Crystal, Space group, Theory, Remark, Result
SrSnN2, R-3m, r²SCAN+rVV10, -, mean atomic volume 14.3 A^3/atom
GaNH2, "P-3m1, no. 164", DD-r²SCANH with spin-orbit coupling, -, computed band-gap energy 5.86 eV
TiCu2Zn, Fm-3m, r²SCAN, -, "lowest principal value of ρ_e-ph at 300 K from the r2SCAN functional 16.55 μΩ cm; resistivity anisotropy ρ_max/ρ_min (r2SCAN) 1; electron-phonon resistivity at 77 K in the Ziman approximation 2.70 μΩ cm; r2SCAN phonon-limited TCR at 300 K 0.36 % per K; electron transport lifetime τ_tr at 300 K (Drude model, r2SCAN) 16.2 fs; intraband plasma energy at the r2SCAN level 4.27 eV"
Zr2TiSb, "I-4, no. 82", "r²SCAN, from the Fermi surface", -, average unscreened plasma frequency 1.25 eV
PtCuBe4, F-43m, GGA-PBEsol, -, logarithmic average phonon frequency ω_log 30.5 meV; λ⟨ω²⟩ 631 meV²
LiSbTe2, "Fd-3m, no. 227", r²SCAN, without LO-TO splitting, highest phonon wavenumber at q = 0 (without LO–TO splitting) 205 cm^-1
U3Fe3Sb4, "I-43d, no. 220", r²SCAN+rVV10, -, maximum atomic magnetic moment μ_max 2.47 μ_B; magnetization 0.00 T; absolute spin polarisation at the Fermi level 100 %
NbSiAs, "P4/nmm, no. 129", PBEsol with the coupling to phonons, -, electronic specific heat coefficient γ 1.49 mJ/(mol K²)